DFT results

We ran r²SCAN+rVV10 on Hg2Te (P3m1, trigonal) and found that its atomic volume is 31.9 A^3/atom.

We ran r²SCAN+U on Na2MoTcO6 (Fm-3m, cubic) and found that its E_form is -1.98 eV per atom.